First-principles data

- Si substituting for Al at the coincidence interface of Al3Sc(111) with Ti(0001), most stable site, one solute atom per 0.87 nm², matched at 1:4 surface cells, rotated by 0°, Ti strained by -1.6% and -1.6%: r2SCAN meta-GGA (remark: an idealized interface, with no sites tried inside the Ti; a lower structure may exist; a lower, rearranged form isn't counted) nearest Ti neighbour distance from the Si solute 2.69 angstrom, nearest Al neighbour distance from the Si solute 2.71 angstrom, nearest Sc neighbour distance from the Si solute 2.83 angstrom, V_Vor(Si solute) 16.6 Å^3